At the GGA-PBE level, VMn2As (Fm-3m) shows a density of 8.35 g/cm³, an energy above competing phases of 84 meV/atom, a cohesive energy of 4.23 eV/atom and a states at Fermi level of 0.36 per eV per atom.
At the r²SCAN level, hexagonal Al1 C1 Cr1 Ti1 (No. 187) shows a density of 4.59 g/cm³, a cohesive energy of 5.30 eV/atom and a states at Fermi level of 0.278 per eV per atom.
According to r²SCAN+rVV10, NiMn2VO6 (P1) has a density of 5.42 g/cm³, an energy above competing phases of 19 meV/atom, a cohesive energy of 5.49 eV/atom and a states at Fermi level of 0.09 per eV per atom.
At the GGA-PBE level, trigonal Al3 As1 Li6 (No. 164) shows a density of 2.02 g/cm³, an energy above competing phases of 29 meV/atom, a cohesive energy of 2.66 eV/atom and a states at Fermi level of 0.18 per eV per atom.
According to r²SCAN, orthorhombic Sc7 Ti1 Zr1 (No. 40) has a density of 3.52 g/cm³, an energy above competing phases of 47 meV/atom, a cohesive energy of 4.24 eV/atom and a states at Fermi level of 0.99 per eV per atom.
At the GGA-PBE level, NaNi2P2 (I4/mmm) shows a density of 4.81 g/cm³, a cohesive energy of 4.04 eV/atom and a states at Fermi level of 0.56 per eV per atom.
At the r²SCAN level, hexagonal Hf2 Li1 N1 (No. 194) shows a density of 9.12 g/cm³, an energy above competing phases of 227 meV/atom, a cohesive energy of 5.56 eV/atom and a states at Fermi level of 0.23 per eV per atom.
According to r²SCAN+D4, monoclinic Cl3 H1 O1 (No. 14) has a density of 1.84 g/cm³ and an energy above competing phases of 120 meV/atom.
When Fe2 O3 (hematite, R-3c) is measured, the density is 5100 kg/m³. At the r²SCAN+U level, triclinic Fe2 O3 (No. 2) shows a density of 4.82 g/cm³.
According to r²SCAN, orthorhombic Cu2 Ga1 Li7 (No. 74) (without spin polarization) has a density of 2.76 g/cm³, a cohesive energy of 2.22 eV/atom and a states at Fermi level of 0.286 per eV per atom.
At the r²SCAN+D4 level, orthorhombic Ir1 P1 Te1 (No. 31) shows a density of 10.18 g/cm³ and an energy above competing phases of 46 meV/atom.
At the r²SCAN level, alpha-Pb3V2O8 (C2) shows a density of 7.11 g/cm³ and a cohesive energy of 5.19 eV/atom.
At the r²SCAN level, monoclinic As4 Co3 Mn5 (No. 6) shows a density of 7.44 g/cm³, a cohesive energy of 3.79 eV/atom and a states at Fermi level of 0.24 per eV per atom.
At the r²SCAN+rVV10 level, DyWO4Cl (C2/m) shows a density of 6.19 g/cm³ and an energy above competing phases of 3 meV/atom.
At the r²SCAN level, hexagonal Fe1 P2 W1 (No. 194) (without spin polarization) shows a density of 9.59 g/cm³, a cohesive energy of 5.21 eV/atom and a states at Fermi level of 0.55 per eV per atom.
In experiments on Eu1 Na4 Se6 Si2 (monoclinic), the density is 3.908 g/cm³ (single crystal, calculated from X-ray cell). According to GGA-PBE, monoclinic Eu1 Na4 Se6 Si2 (No. 5) has a density of 3.81 g/cm³, an energy above competing phases of -9 meV/atom and a cohesive energy of 3.48 eV/atom.
According to GGA-PBEsol, PdH (F-43m) has a density of 9.81 g/cm³ and a states at Fermi level of 0.23 per eV per atom.
At the r²SCAN level, cubic Co1 Pd1 Rh1 Zn1 (No. 216) shows a density of 10.29 g/cm³, an energy above competing phases of 94 meV/atom, a cohesive energy of 4.15 eV/atom and a states at Fermi level of 0.60 per eV per atom.
According to r²SCAN, NiPd4Cu3 (Im-3m) (no spin) has a density of 10.70 g/cm³, a cohesive energy of 4.15 eV/atom and a states at Fermi level of 0.869 per eV per atom.
According to r²SCAN+rVV10, cubic Na3SbSe4 (No. 217) has a density of 4.11 g/cm³, an energy above competing phases of -5 meV/atom and a cohesive energy of 3.00 eV/atom.
At the r²SCAN level, rhombohedral C2 Ta3 (No. 166) (without spin polarization) shows a density of 14.81 g/cm³, a cohesive energy of 8.53 eV/atom and a states at Fermi level of 0.245 per eV per atom.
When Mn2 P1 (P-62m) is measured, the density is 6.333 g/cm³ (X-ray). According to r²SCAN, orthorhombic Mn2 P1 (No. 63) has a density of 6.10 g/cm³, a cohesive energy of 3.61 eV/atom and a states at Fermi level of 0.541 per eV per atom.
According to r²SCAN, tetragonal Mg7 Ru1 Tb2 (No. 123) has a density of 4.28 g/cm³, an energy above competing phases of 8 meV/atom and a states at Fermi level of 0.28 per eV per atom.
According to r²SCAN, monoclinic Co1 La1 N3 (No. 12) has a density of 5.07 g/cm³, an energy above competing phases of 36 meV/atom and a cohesive energy of 5.21 eV/atom.